Calculated properties

FeMgPdPt [Pmmm], (2+2) SL | GGA-PBEsol | mean distance from Pd to its 12 nearest neighbours: 2.742 Å
AuPdTa5V [Pmm2], (1+1) SL | r²SCAN | mean distance from Pd to its 12 nearest neighbours: 2.873 Å
PdPtV [Pmmn], (2+2) SL | r²SCAN | mean distance from Pd to its 12 nearest neighbours: 2.728 Å